Tricarbonyl(trimethylenemethane)ruthenium adsorbed on a full inhibitor layer of benzoic acid (bound by PhCOOH + OH* → C7H5O2* + H2O; 0.7 per nm²) on methylated amorphous SiO₂ with 2.8 Si-CH₃/nm² and 1.4 OH/nm² (model of SiOCH) (1.45 nm² surface unit cell) was studied in rev-vdW-DF2//r2SCAN+rVV10 (remark: not checked against measurements; one patch of a glass that a learned potential made; the slab may have a lower form), where its molecular adsorption energy (negative if bound) equals -0.55 eV.